Computed values

Mg₃As₂ in Pn-3m, same cell size and shape as Mg₃P₂ by GLLB-SC => calculated band gap 2.03 eV; vs measured: unstrained Mg3As2 (cubic, Ia-3): band gap = 2.6 eV
MgZn5O6 in P3m1, +3% biaxial strain in the (10-10) plane by DFT-PBE => calculated band gap 1.05 eV
HfMoO₅ in Pmn2₁, -1.2% [010] uniaxial strain by HSE06@PBE => calculated band gap 2.37 eV
Ge₂Sc₂O₅ in P-3m1, same cell size and shape as Ge₂Ga₂O₅ by rev-vdW-DF2 => calculated band gap 0.42 eV